Simulation summary

Task: estimate the the RPA on a reaction (on r2SCAN's orbitals, with some energies from r2SCAN) result for NiFeS4 in P21/c (remark: from its rivals).
Answer: mean voltage with Li down to 0.05 V by the RPA 1.99 V

Task: estimate the the RPA on a reaction (on r2SCAN's orbitals, with some energies from r2SCAN+rVV10) result for Ta2ZrSe6 in C2/m (remark: from its rivals).
Answer: mean voltage with Li down to 0.05 V by the RPA 1.36 V